First-principles data

formula, symmetry, case, functional, remark, result
Fe5Ir, P4/mmm, -, MACE-MPA-0 (machine-learned potential), -, formation energy -0.02 eV per atom
La4Zn4Al3In, "Pm, #6", -, PET-OMat-S (machine-learned potential), -, formation energy -0.45 eV per atom
CdHg3STe3, "Amm2, #38", ε_biax = +1% in the (001) plane, r²SCAN, -, lattice parameter along the a axis 4.574 Å; length of lattice vector b 9.166 Å; unit-cell edge length c 12.64 Å; density ρ 7.076 g/cm^3; mean nearest-neighbour distance 2.716 Å; d_min(S–first shell) 2.629 Å
Pb2CrWO6, "Fm-3m, #225", -, TASK, -, density of states N(E) averaged over approximately EF ± 0.2 eV 0.292 states/eV per atom; spin polarization near EF -55.53 %; largest atomic spin magnetic moment 2.858 μ_B
Y2CuAgSe4, "Pm, #6", "+2.4% (001) biaxial strain, out-of-plane dimension fixed", PBEsol, -, hole conductivity effective mass (directional harmonic mean) 0.395 mₑ; energy relative to the unstrained structure 11.96 meV/atom; mean in-plane stress σ∥ (positive = tensile) 3.285 GPa
Ti2VPtN, "P4/mmm, #123", ε_biax = -1% in the (110) plane, OFR2, -, density of states N(E) averaged over approximately EF ± 0.2 eV 0.595 states/eV per atom; energy relative to the unstrained structure 3.854 meV/atom; mean in-plane stress σ∥ (positive = tensile) -4.717 GPa
Be2ZnSe2Te, "I-4m2, #119", -, MS-B86bl, -, computed Eg (direct) 2.610 eV
HfTiPd2Ni2Al2, "Pmn21, #31", ε_biax = +2% in the (001) plane, PBEsol, -, average volume per atom 14.5 A^3/atom
M-yttrium tantalate, "C2/c, #15", -, r²SCAN, doubtful: it includes the strain energy of another functional's geometry, energy difference ΔE with respect to the P21 phase -80.22 meV/atom
NbMoAuAl5, "Pmm2, #25", -, PBEsol, -, average volume per atom 15.4 A^3/atom
beta-zinc pyrovanadate, "C2/m, #12", strained +1.8% in shear between [010] and [100], HSE06, -, mean nearest-neighbour distance 1.747 Å; d_min(O–first shell) 1.657 Å; longest O–X distance (X = first-shell neighbor) 1.741 Å
SrPd2CdAl, "I-4m2, #119", -, LDA, -, density of states N(E) averaged over approximately EF ± 0.2 eV 0.424 states/eV per atom